harmonic transition-state theory on rev-vdW-DF2 predicts that the loss of one H atom from adsorbed AlH(CH3)Cl to the Al/Ni-terminated NiAl(110) surface, leaving Al(CH3)Cl* and H* (remark: this method missed its lab check on barriers) has a log10(k_f/s⁻¹) at 200 °C of 12.7, a log10(k_f/s⁻¹) at 300 °C of 12.8, a log10(k_f/s⁻¹) at 400 °C of 12.9, a log10 of the reverse rate constant in s⁻¹ at 300 °C, per site at unit coverages of 11.6 and a log₁₀ of the surface reaction probability per collision from the gas phase at 300 °C of 0.0.

harmonic transition-state theory on rev-vdW-DF2 predicts that SiH3SiHSiH3(ads) → SiH3SiH(ads) + SiH3(ads) on C49-TiSi2(021) (Si termination, a < c < b) (remark: this method missed its lab check on barriers; the saddle has no imaginary mode on a rigid slab) has a log10(k_f/s⁻¹) at 200 °C of 9.1, a log10(k_f/s⁻¹) at 300 °C of 9.7, a log10(k_f/s⁻¹) at 400 °C of 10.2 and a log10 of the reverse rate constant in s⁻¹ at 300 °C, per site at unit coverages of 4.8.

harmonic transition-state theory on r2SCAN+rVV10//rev-vdW-DF2 gives the elementary step N2H4* → NH2NH* + H* on F-covered Ir(111) with 7.8 preadsorbed F atoms per nm² (1.03 nm² surface supercell) (remark: the same calculation in rev-vdW-DF2 missed its lab check on clean surfaces' barriers; the barrier may be too high, as the path starts above the reactants' lowest state) a log10(k_f/s⁻¹) at 200 °C of -4.2, a log10(k_f/s⁻¹) at 300 °C of -1.1, a log10(k_f/s⁻¹) at 400 °C of 1.1 and a log10 of the reverse rate constant in s⁻¹ at 300 °C, per site at unit coverages of 2.9.

harmonic transition-state theory on RPBE//rev-vdW-DF2 predicts that the reaction WO2(CH3)Cl* + H* → WO2Cl* + CH4* on W(110) (remark: the saddle is only one stage's, and another may be higher; DFT didn't follow the whole path) has a log10 of the forward reaction rate per site in s⁻¹ at unit coverages and 200 °C of -4.9, a log10 of the forward reaction rate per site in s⁻¹ at unit coverages and 300 °C of -1.8, a log10 of the forward reaction rate per site in s⁻¹ at unit coverages and 400 °C of 0.4 and a log10 of the reverse rate constant in s⁻¹ at 300 °C, per site at unit coverages of -3.4.

harmonic transition-state theory on RPBE//rev-vdW-DF2 gives the formation of MoO2Cl* and NH* from MoO2(NH)Cl* on the Mo/N-terminated (001) facet of β-phase Mo2N (remark: the program warned about an electronic state) a log10(k_f/s⁻¹) at 200 °C of 2.7, a log10(k_f/s⁻¹) at 300 °C of 4.5 and a log10(k_f/s⁻¹) at 400 °C of 5.8.

harmonic transition-state theory on optB88-vdW//rev-vdW-DF2 predicts that the breakup of a C6 chain into 2 CCC units (all species adsorbed) on the (0001) face of ruthenium (chain-C6: a chain of bare carbon atoms) (remark: the same calculation in rev-vdW-DF2 missed its lab check on barriers) has a log10(k_f/s⁻¹) at 200 °C of -0.7, a log10(k_f/s⁻¹) at 300 °C of 1.5, a log10(k_f/s⁻¹) at 400 °C of 3.1 and a log10 of the reverse rate constant in s⁻¹ at 300 °C, per site at unit coverages of -1.0.

harmonic transition-state theory on rev-vdW-DF2 predicts that the reaction C2* → 2 C* on Ru/Si-terminated CsCl-type RuSi(110) (remark: this method missed its lab check on barriers; the surface itself rearranges; only an estimate, as no saddle converged) has a log10(k_f/s⁻¹) at 200 °C of -0.1, a log10(k_f/s⁻¹) at 300 °C of 2.1, a log10(k_f/s⁻¹) at 400 °C of 3.7 and a log10 of the reverse rate constant in s⁻¹ at 300 °C, per site at unit coverages of 2.7.

harmonic transition-state theory on r2SCAN+rVV10//rev-vdW-DF2 gives the surface reaction SiFCH3* → SiCH3* + F* on the Ni-terminated δ-Ni2Si(100) surface (axes b < a < c) (remark: the same calculation in rev-vdW-DF2 missed its lab check on barriers) a log10(k_f/s⁻¹) at 200 °C of 3.1, a log10(k_f/s⁻¹) at 300 °C of 4.9, a log10(k_f/s⁻¹) at 400 °C of 6.2 and a log10 of the reverse rate constant in s⁻¹ at 300 °C, per site at unit coverages of 8.0.

harmonic transition-state theory on r2SCAN+rVV10//rev-vdW-DF2 gives the dissociation of adsorbed MoCl2 into adsorbed MoCl and Cl on Mo(111) (remark: the same calculation in rev-vdW-DF2 missed its lab check on barriers) a log10(k_f/s⁻¹) at 200 °C of 10.1, a log10(k_f/s⁻¹) at 300 °C of 10.6, a log10(k_f/s⁻¹) at 400 °C of 10.9 and a log10 of the reverse rate constant in s⁻¹ at 300 °C, per site at unit coverages of 9.5.

harmonic transition-state theory on rev-vdW-DF2 predicts that the reaction CHNH* → CH* + NH* on N-terminated ε-TaN(10-11) (remark: this method missed its lab check on barriers) has a log10(k_f/s⁻¹) at 200 °C of -3.8, a log10(k_f/s⁻¹) at 300 °C of -0.8, a log10(k_f/s⁻¹) at 400 °C of 1.3 and a log10 of the reverse rate constant in s⁻¹ at 300 °C, per site at unit coverages of -9.1.

harmonic transition-state theory on rev-vdW-DF2 predicts that the splitting of W(CH3)6* into W(CH3)5* and CH3* on the tetragonal WSi2(112) surface with silicon as the outermost layer (remark: this method missed its lab check on barriers) has a log10(k_f/s⁻¹) at 200 °C of 11.7, a log10(k_f/s⁻¹) at 300 °C of 11.9, a log10(k_f/s⁻¹) at 400 °C of 12.0, a log10 of the reverse rate constant in s⁻¹ at 300 °C, per site at unit coverages of -4.2 and a log₁₀ of the surface reaction probability per collision from the gas phase at 300 °C of -0.2.

harmonic transition-state theory on rev-vdW-DF2 gives the reaction cyclo[CH(SiH2)CHCHCHCH]* → cyclo[CH(SiH)CHCHCHCH]* + H* on Si-terminated hexagonal MoSi2(10-11) (remark: this method missed its lab check on barriers) a log10(k_f/s⁻¹) at 200 °C of 13.0, a log10(k_f/s⁻¹) at 300 °C of 13.1, a log10(k_f/s⁻¹) at 400 °C of 13.1 and a log10 of the reverse rate constant in s⁻¹ at 300 °C, per site at unit coverages of 8.6.